Computed values

DFT (PBEsol) predicts that a thin (010)-oriented layer of AgCo<sub>2</sub>NiF<sub>8</sub> (about 10 Å thick (on the ordered crystal's own axes)) (remark: not the ground state) has a net moment of 0.75 μB/atom. BEEF-vdW predicts that the neutral Va<sub>Zr</sub> defect (17-fold site) in Zr<sub>5</sub>Pb<sub>3</sub>P in P6<sub>3</sub>/mcm, no. 193 (36-atom cell) has a density of states within about 0.4 eV of the Fermi level of 0.603 states/eV per atom. DFT (PBEsol) predicts that the (100) face of Co<sub>3</sub>Pd in I4/mmm, no. 139 (7.2 Å film) has a net moment of 1.46 μB/atom. HSE06 hybrid DFT gives ordered CdS<sub>0.5</sub>Te<sub>0.5</sub> in I-42d, no. 122 an elastic constant C44 of 24.09 GPa, a Poisson's ratio (Hill average) of 0.347, a longitudinal speed of sound in a polycrystal of 3.639 km/s, a transverse speed of sound in a polycrystal of 1.760 km/s and an elastic Debye temperature of 189.4 K. HISS predicts that a (0001) slab of Cs2ThI6 in P-3m1 (film thickness 6.8 Å) has an ionization energy of 6.96 eV. DFT (PBEsol) gives the Au<sub>Pd</sub> defect in PdNi<sub>7</sub> in Fm-3m, no. 225 (1 in 4) (remark: doubtful) a net spin moment of the cell of 18.05 μB. HSE06 hybrid DFT gives the (100) face of Ba<sub>2</sub>CdAsBi in Cmc2<sub>1</sub>, no. 36 (4.7 Å film) a mean distance to the nearest neighbour of 2.848 Å, a distance between the film's outermost nuclei of 6.604 Å and a shortest distance between two atoms of 2.608 Å. r2SCAN meta-GGA gives Zr<sub>5</sub>Ge<sub>2</sub>Sb in Fmmm, no. 69 a lattice constant a of 10.12 Å, a lattice constant b of 10.12 Å and a lattice constant c of 12.88 Å.